amorphous InGaZnO4 of low density (5.24 g/cm³), O atom (bonded to 2 In and 1 Ga at 1.82 to 2.23 Å), defect-free, quenched sample 3
functional: DFT-r2SCAN
remark: such values missed their lab check; a learned potential made the glass; the sign means little, as η is near 1
quadrupole coupling C_Q of ¹⁷O: 4.59 MHz
field-gradient asymmetry η: 0.93

amorphous In-Ga-Zn oxide (In:Ga:Zn = 3:1:2), O atom (bonded to 3 In and 1 Zn; 2.71 Å from the defect) at an O vacancy holding one H (charge +1; as H on metal; the missing O was bonded to 3 In; nearest metals In at 2.0 Å, In at 2.3 Å, In at 2.5 Å, Zn at 3.6 Å and In at 3.7 Å)
functional: DFT-r2SCAN
remark: such values missed their lab check; a learned potential made the glass
quadrupole coupling C_Q of ¹⁷O: -1.91 MHz
field-gradient asymmetry η: 0.60